According to transition-state theory on optB88-vdW//r²SCAN+rVV10, the reaction O-H* + CoCp2 → O-Co(C5H5)* + CpH (CoCp2 = bis(cyclopentadienyl)cobalt) at a full inhibitor layer of bis(dimethylamino)dimethylsilane (bound by SiMe2(NMe2)2 + H* → SiC4H12N* + C2H7N; 0.7 per nm²) on methylated amorphous SiO2 (a model of SiOCH), with 2.8 Si-CH3 and 1.4 OH per nm² (1.45 nm² cell, gas at 10 Pa) (remark: not checked against measurements; from a constrained structure, not a true saddle; one patch of a glass that a learned potential made; the slab may have a lower form; with estimated vibrations) has an Arrhenius activation energy at 250 °C, relative to the adsorbed state of 1.61 eV, a log10 of the rate constant from the adsorbed state in s⁻¹ at 250 °C of -3.5, a log10 of the reverse rate constant in s⁻¹ at 250 °C of 6.1 and a log10 of the reaction probability at 250 °C of -12.9.
At the r²SCAN level, W incorporated on the Zn sublattice (W_Zn) in ZnInGaO4 [R3m] shows a d_NN(W–O) at q = +4 of 1.81 Å, a displacement of W from the lattice site in charge state +4 of 0.02 Å, a d_NN(W–O) at q = +3 of 1.83 Å and a displacement of W from the lattice site in charge state +3 of 0.09 Å.